fcc Ge by PBE+rVV10L → D(E<sub>F</sub>) 0.471 states/eV per atom, avg. Fermi velocity v<sub>F</sub> 15.52 10⁵ m/s, C<sub>11</sub> 61.77 GPa, C<sub>12</sub> 66.55 GPa, C<sub>44</sub> 17.25 GPa
InMn2AlSn2 [P4mm], spins alternating (001) planes by PBE → volume per atom 20 Å³ per atom
HgZnSeTe [R3m] by PBE → E<sub>f</sub> -0.4 eV/atom
GaP [Fm-3m], on the lattice of InP by PBEsol → bulk modulus 31 GPa [experiment: unstrained GaP (F-43m): bulk modulus = 91.43 GPa]
ordered In<sub>0.5</sub>Ga<sub>0.25</sub>Al<sub>0.25</sub>N [I-4] by PBEsol (remark: doubtful) → ε<sub>s</sub> 12
SnO [Pmn2<sub>1</sub>] by LDA (remark: doubtful: it relaxed to a cell whose proportions differ from the given one's by over 8%) → E − E(Cmc21) -7.51 meV/atom
epsilon-FeSi [P213] by LAK (remark: doubtful: it includes the strain energy of another functional's geometry) → E<sub>f</sub> 0.0 eV/atom [experiment: formation enthalpy = -19.2 kcal/mol (298 K, listed as formation energy)]
NiCo<sub>5</sub>Ir<sub>2</sub> [C2/m], +1.6% uniaxial strain along [100] by LDA → density of states N(E) averaged over approximately E<sub>F</sub> ± 0.2 eV 1.399 states/eV per atom, spin polarisation near the Fermi level -16.72 %, maximum local spin moment 1.623 μ_B
TiTa<sub>3</sub>C<sub>4</sub> [C2/m] by PBE → volume per atom 11 Å³ per atom
MnCdSe<sub>2</sub> [C2/m], -1% biaxial strain in the (010) plane by PET-OMat-S (machine-learned potential) → strain energy 1.247 meV/atom, mean biaxial stress (tension positive) -0.916 GPa
ordered Cs<sub>0.5</sub>Rb<sub>0.5</sub>CuHfN<sub>2</sub> [I-42m], +0.5% biaxial strain in the (001) plane by PBE → strain energy 0.591 meV/atom, mean biaxial stress (tension positive) 1.057 GPa
CdHgS2 [P3m1], +2% uniaxial strain along [11-20] by PBEsol → strain energy 1.418 meV/atom, σ (uniaxial, tension positive) 0.947 GPa